First-principles data

Crystal, Space group, System, Method, Result
AlCoIrTa, "R3m, No. 160", "(110) biaxial strain, ε = -1%", PBEsol+DMFT, maximum long-time d-shell magnetic moment in the paramagnetic phase 1.605 μ_B; maximum equal-time d-shell moment 1.889 μ_B
B2Mn, "P6_3/mmc, No. 194", using the WB2 cell parameters, PBEsol+DMFT, maximum long-time d-shell magnetic moment in the paramagnetic phase 1.797 μ_B; maximum equal-time d-shell moment 2.610 μ_B; m*/m_band 4.103
half-Heusler LuNiSb, F-43m, -, PBEsol+DMFT, maximum long-time d-shell magnetic moment in the paramagnetic phase 0.023 μ_B; maximum equal-time d-shell moment 0.947 μ_B
AlVW, "P3m1, No. 156", -, PBEsol+DMFT, maximum long-time d-shell magnetic moment in the paramagnetic phase 0.147 μ_B; maximum equal-time d-shell moment 1.813 μ_B; m*/m_band 1.182
GeMg4Mn4SiSn2, "Imm2, No. 44", -, PBEsol+DMFT, maximum long-time d-shell magnetic moment in the paramagnetic phase 3.169 μ_B; maximum equal-time d-shell moment 3.394 μ_B
FePd, "Fddd, No. 70", -, PBEsol+DMFT, maximum long-time d-shell magnetic moment in the paramagnetic phase 2.768 μ_B; maximum equal-time d-shell moment 2.907 μ_B
AuV4, "I4/m, No. 87", using the Ta4Au cell parameters, PBEsol+DMFT, maximum long-time d-shell magnetic moment in the paramagnetic phase 0.691 μ_B; maximum equal-time d-shell moment 2.148 μ_B; m*/m_band 1.731
FeRh2In, P4/mmm, "-4.5% uniaxial strain along [100], other dimensions held", PBEsol+DMFT, maximum long-time d-shell magnetic moment in the paramagnetic phase 2.947 μ_B; maximum equal-time d-shell moment 3.084 μ_B
CoMn, "Pm-3m, No. 221", "(110) biaxial strain, ε = +1.2%", PBEsol+DMFT, maximum long-time d-shell magnetic moment in the paramagnetic phase 3.276 μ_B; maximum equal-time d-shell moment 3.498 μ_B
CoW2, "I4/mcm, No. 140", -, PBEsol+DMFT, maximum long-time d-shell magnetic moment in the paramagnetic phase 0.109 μ_B; maximum equal-time d-shell moment 1.457 μ_B; m*/m_band 1.107
cubic Mn2RuSn, "F-43m, No. 216", -, PBEsol+DMFT, maximum long-time d-shell magnetic moment in the paramagnetic phase 3.648 μ_B; maximum equal-time d-shell moment 3.791 μ_B
TiZn2Zr, "Fm-3m, No. 225", -, PBEsol+DMFT, maximum long-time d-shell magnetic moment in the paramagnetic phase 0.242 μ_B; maximum equal-time d-shell moment 1.743 μ_B; m*/m_band 1.194
Ni6P4Y, "P-6m2, No. 187", -, PBEsol+DMFT, maximum long-time d-shell magnetic moment in the paramagnetic phase 0.055 μ_B; maximum equal-time d-shell moment 1.009 μ_B; m*/m_band 1.213
HfN3TiV, "P3m1, No. 156", "(0001) biaxial strain, ε = +1.6%", PBEsol+DMFT, maximum long-time d-shell magnetic moment in the paramagnetic phase 1.716 μ_B; maximum equal-time d-shell moment 2.316 μ_B
rock-salt CV, -, -, PBEsol+DMFT, maximum long-time d-shell magnetic moment in the paramagnetic phase 0.126 μ_B; maximum equal-time d-shell moment 1.723 μ_B; m*/m_band 1.181
GaNbSc, "P4/nmm, No. 129", -, PBEsol+DMFT, maximum long-time d-shell magnetic moment in the paramagnetic phase 0.080 μ_B; maximum equal-time d-shell moment 1.741 μ_B; m*/m_band 1.047